| Compound | Space group | System | Functional | Work function φ [eV] |
|---|---|---|---|---|
| Rh3Si | I4/mcm | (101) slab, t_film = 6.5 Å | MS1 | 4.84 |
| NiCaSi2 | Cmcm | (001) slab, t_film = 3.9 Å | PBEsol | 3.71 |
| PdPtLa2 | R-3m | (11-20) slab, t_film = 8.4 Å | HSE06 | 3.21 |
| Pd2Mo3N | P4132 | (001) slab, t_film = 6.8 Å | HSE06 | 4.30 |
| Ni6Nb2Ta5 | - | (10-11) surface slab, ≈8-Å-thick layer, indices in the ordered crystal's lattice basis | HSE06 | 4.30 |
| Ca3Mg3In2Ga | P-62m | (10-10) surface, 20.6 Å film | r2SCAN | 3.17 |
| PtRhMnMg | F-43m | (110) slab, t_film = 4.3 Å | PBEsol+SOC | 4.33 |
| Ti2TaRh3 | P4/mmm | (110) surface, 6.2 Å film | r2SCAN | 4.27 |
| Y3Te2S2 | C2/m | (001) slab, t_film = 14.4 Å | r2SCAN | 4.09 |
| Ru2Mo4NbTi | R-3m | (11-20) slab, t_film = 11.0 Å | r2SCAN+D3(BJ)-ATM | 4.55 |
| Pt2IrB2 | C2/m | (100) slab, t_film = 12.1 Å | vdW-DF | 4.89 |
| Ti4HfN4 | I4/m | (001) slab, t_film = 6.3 Å | rev-vdW-DF2 | 2.96 |